At the ωB97M-V//r²SCAN+rVV10 level, the reaction Hf* + CNCH3(g) → Hf(CNCH3)* at a top Hf atom (originally bonded to 4 O and 3 Cl) on chlorinated m-HfO2(-111) with 9.2 Cl/nm² (lateral cell area of 1.31 nm²) (remark: not checked against measurements; includes the strain of a crowded layer; may include a rearrangement of the surface) shows a reaction energy of the ligand's uptake of -1.40 eV.
At the ωB97M-V//r²SCAN+rVV10 level, the reaction In(OiPr)2* + F* + iPrOH(g) → In(OiPr)3* + HF(g) at a top In atom (originally bonded to 6 F) on InF3(01-12) (1.17 nm² cell) (remark: not checked against measurements; a state may be metastable) shows a reaction energy of the ligand's uptake of 0.52 eV.
According to rev-vdW-DF2//r²SCAN+rVV10, the reaction Pd* + Cl* + HBr(g) → PdBr* + HCl(g) at a top Pd atom (originally bonded to 4 Cl) on α-PdCl2 (110) surface (lateral cell area of 1.55 nm²) (remark: not checked against measurements) has a reaction energy of the ligand's uptake of -0.26 eV.
At the HSE06-D3(BJ)//r²SCAN+rVV10 level, the reaction Pb* + F* + Ga(NMe2)3(g) → Pb(NMe2)* + GaF(NMe2)2(g) at a top Pb atom (originally bonded to 7 F) on (111) surface of β-PbF2 (lateral cell area of 1.35 nm²) (remark: not checked against measurements; may include a rearrangement of the surface) shows a reaction energy of the ligand's uptake of 0.83 eV.
At the HSE06-D3(BJ)//r²SCAN+rVV10 level, the reaction Mg(CF3COO)* + F* + CF3COOH(g) → Mg(CF3COO)2* + HF(g) at a top Mg atom (originally bonded to 5 F) on (110) facet of MgF2 (lateral cell area of 1.58 nm²) (remark: not checked against measurements; a state may be metastable) shows a reaction energy of the ligand's uptake of 0.20 eV.
At the rev-vdW-DF2//r²SCAN+rVV10 level, the reaction Sc* + en(g) → Sc(en)* (en = ethylenediamine) at a top Sc atom (originally bonded to 5 F) on five-coordinate site of ScF3(100) (lateral cell area of 1.62 nm²) (remark: not checked against measurements; includes a rearrangement of the surface) shows a reaction energy of the ligand's uptake of -2.26 eV.
At the r²SCAN+rVV10 level, the reaction Hf(acac)2* + F* + Sn(acac)2(g) → Hf(acac)3* + SnF(acac)(g) at a top Hf atom (originally bonded to 6 F) on amorphous HfOF2 (lateral cell area of 1.39 nm²) (remark: not checked against measurements; a state may be metastable; crowded by its periodic images; one site of one small amorphous model) shows a reaction energy of the ligand's uptake of -0.43 eV.
According to RPBE//r²SCAN+rVV10, the reaction Fe* + F* + HCl(g) → FeCl* + HF(g) at a top Fe atom (originally bonded to 5 F) on five-coordinate site of FeF3(01-12) (lateral cell area of 1.33 nm²) (remark: not checked against measurements; a state may be metastable) has a reaction energy of the ligand's uptake of 0.24 eV.